Simulation summary

Q: What does r2SCAN+rVV10 give for Y8PtTe4Se3 (space group R-3m)?
A: The E_form is -1.7 eV atom⁻¹.

Q: What does DFT (r2SCAN) give for CuInBi (space group F-43m)?
A: The E_form is 0.1 eV atom⁻¹.

Q: What does DFT (r2SCAN) give for IrHgIn3 (space group Pm-3m)?
A: The E_form is -0.2 eV atom⁻¹.

Q: What does r2SCAN+rVV10 give for C17H17NO3 (space group P21/m)?
A: The E_form is -0.1 eV atom⁻¹.